Calculated properties

Q: What does RPBE give for a neutral C vacancy in rock-salt TiC (Fm-3m) (32-atom cell)?
A: The electronic density of states near the Fermi level (within about 0.4 eV) is 0.232 states/eV per atom.

Q: What does DFT-LDA give for the (100) surface of Ag2S (Cmcm) (9.3 Å film)?
A: The electron affinity (EA) is 4.55 eV.
Experimentally, Ag2S (P21/c) has an electron affinity of 3.66 eV.

Task: estimate the GGA-PBEsol result for the (100) surface plane of BiVO4 (bismuth vanadium oxide) (#125) (film thickness 8.4 Å).
Answer: electron affinity (EA) 5.60 eV

Q: What does MS2 give for theta-TaN (#187)?
A: The electronic density of states near the Fermi level (within about 0.4 eV) is 0.044 states/eV per atom.

Task: estimate the GGA-PBE result for Mg2CdZnO4 (magnesium cadmium zinc oxide) (#156).
Answer: single-crystal elastic constant C13 80.03 GPa, single-crystal elastic constant C33 182.0 GPa and single-crystal elastic constant C44 31.10 GPa

Q: What does DFT-LDA give for a germanium dopant on a gallium site (Ge_Ga) in GaInAsSb (#160) (sublattice concentration 1/7)?
A: The electronic density of states near the Fermi level (within about 0.4 eV) is 0.167 states/eV per atom.

Task: estimate the GGA-PBE result for Zn2GaScIn2O8 (#6).
Answer: calculated band gap E_g 1.64 eV

Task: estimate the PBE+D3(BJ) result for an ultrathin sheet of In4TeSeS2 (#8) (3-layer) (remark: doubtful).
Answer: electron affinity (EA) 4.36 eV

Q: What does r²SCAN give for the (010) surface of PdAuSn8 (C222) (11.8 Å film)?
A: The workfunction is 4.14 eV.

Q: What does GGA-PBEsol give for the (010) surface of Ta2WCN2 (Amm2) (4.4 Å film)?
A: The surface energy γ is 3.60 J/m^2.

Q: What does PET-OMat-S (machine-learned potential) give for a neutral missing niobium atom (v_Nb) in NbWTe4 (niobium tungsten telluride) (#187) (24-atom cell, chemical potentials of the pure elements) (remark: doubtful: it includes the strain energy of another functional's geometry)?
A: The formation energy is 2.31 eV.

Q: What does GGA-PBE give for neutral antisite bismuth on the ruthenium sublattice (Bi_Ru) in Bi2Ru2O7 (bismuth ruthenium oxide) (#141) (44-atom cell, chemical potentials of the pure elements) (remark: doubtful: it includes the strain energy of another functional's geometry)?
A: The formation energy is 2.10 eV.

Q: What does GGA-PBE give for NbGe2 (niobium germanide) (#139)?
A: The electronic density of states near the Fermi level (within about 0.2 eV) is 0.304 states/eV per atom and the avg. Fermi velocity v_F is 7.035 10⁵ m/s.

Task: estimate the GGA-PBE result for a neutral missing sulfur atom (v_S) in a sheet of SnGeS4 (24-atom simulation cell) (remark: doubtful).
Answer: electron affinity (EA) 5.33 eV

Task: estimate the GGA-PBEsol result for Si5GeN8 (#82).
Answer: mean electronic dielectric constant ε_∞ 4.880, static refractive index n(0) averaged over directions 2.209 and double refraction (n_e − n_o) 0.000

Task: estimate the r²SCAN result for neutral oxygen in an interstitial position (O_i) in tetragonal AuCsCl3 perovskite (#139) (30-atom cell, chemical potentials of the pure elements) (remark: doubtful: it includes the strain energy of another functional's geometry).
Answer: formation energy 1.33 eV